Simulation summary

Compound  Space group  System  Method  Remark  Result
LuTa$_{0.25}$Nb$_{0.75}$O$_4$  C2/c  random substitutional alloy  HSE  -  gaps to the conduction edge at other points (zone-boundary point k = (0, 1, 0)) 5.30 eV; gaps to the conduction edge at other points (near k = (0.01, 0.2, 0.35)) 5.37 eV; gaps to the conduction edge at other points (near k = (0.2, 1, −0.14)) 5.41 eV; gaps to the conduction edge at other points (near k = (0.59, 0, −0.61)) 5.58 eV
lanthanum calcium oxoborate  Cm  N$_\text{O}$ defect, site 4b at 0.32 0.27 0.95  HSE  -  transition level above valence band (+1/0) 0.87 eV; transition level below conduction band (+1/0) 5.19 eV; transition level above valence band (0/-1) 2.56 eV; transition level below conduction band (0/-1) 3.50 eV
beta-bismuth(III) fluoride(011) slab  -  F-terminated, with Bi beneath  r²SCAN  -  outer atoms move out from slab middle (F) 0.24 Å
Lu1.5Sc0.5Si2O7  C2/m  random alloy  r²SCAN  -  formation energy -3.47 eV/atom
zirconium titanium oxide Zr$_3$TiO  Pm$\bar{3}$m  (111) surface, terminated by a half layer of O, with Zr$_3$Ti beneath  r²SCAN  -  surface energy 1.88 J/m2
huntite-type yttrium gallium borate(10$\bar{1}$1) slab  -  terminated by 2 O, with Ga beneath, from the bulk band edges  HSE  -  electron affinity 2.11 eV
ordered Hg$_{0.5}$Zn$_{0.5}$S(112) slab  P$\bar{4}$m2  S-terminated, with HgZn beneath, from the bulk band edges  HSE  -  ionization potential 6.26 eV
ytterbium copper silicide YbCuSi  P6$_3$/mmc  -  r²SCAN  -  formation energy -0.57 eV/atom
LaSiP3  P21/c  La migration by the vacancy mechanism, charge: 3, path: the easiest  HSE06 on a learned potential's paths  -  migration barrier 1.58 eV
ilmenite magnesium titanium trioxide(0001) slab  -  Mg-terminated, with 3 O beneath, from the bulk band edges  HSE  -  electron affinity 1.50 eV
lanthanum nickel borocarbide(112) slab  I4/mmm  B-terminated, with LaNi$_2$C beneath  r²SCAN  -  work function 3.43 eV
mercury zinc telluride HgZn$_2$Te$_3$  Cc  Zn$_\text{Hg}$ defect, in the growth that favours it most  r2SCAN+rVV10 with HSE06 band edges  -  formation energy with Fermi level at valence band top (charge 0) 0.05 eV
tungstenite (tungsten(IV) sulfide)  P6$_3$/mmc  H$_\text{i}$ defect  r2SCAN+rVV10 with HSE06 band edges  -  transition level above valence band (+1/0) 1.01 eV; transition level below conduction band (+1/0) 0.65 eV
Sr2ZrTe4  Pbam  (201) surface, ending in Sr over Te, from the bulk band edges  r2SCAN+rVV10  -  electron affinity 3.63 eV
L21 AlFeCo$_2$  -  Ni at infinite dilution  r²SCAN  it replaces Co  heat of solution at saturation -0.07 eV; change of volume 1.8 Å³ per solute atom; solute moment 0.6 μB
inverse Heusler CoFe$_2$Ge(100) slab  -  FeCo-terminated, with FeGe beneath and, on the other side, FeGe-terminated, with FeCo beneath  r²SCAN  -  mean surface energy 2.11 J/m²; mean tensile surface stress averaged over directions 2.9 N/m